CrLiCsO4 (F-43m, cubic) / PBE / min. optical phonon freq. at Γ (imag. as negative): -37.44 cm⁻¹ / average high-frequency dielectric constant: 2.685 / zero-frequency electronic refractive index (directional average): 1.639 / refractive index difference ne − no: 0.000